Computed values

Compound	Space group	Method	Result
defect chalcopyrite ZnGa2Te4	I-4	an optimally tuned hybrid (PBE-based, with a spin-orbit correction)	calculated Eg^dir − Eg (optimally tuned hybrid) 0.08 eV
disodium hexatitanate (Na₂Ti₆O₁₃)	C2/m	an optimally tuned hybrid (PBE-based)	calculated Eg^dir − Eg (optimally tuned hybrid) 0.00 eV; SR exact-exchange weight from optimal tuning 23.0 %; spread Ω of the Wannier function used in the optimal tuning 1.11 Å²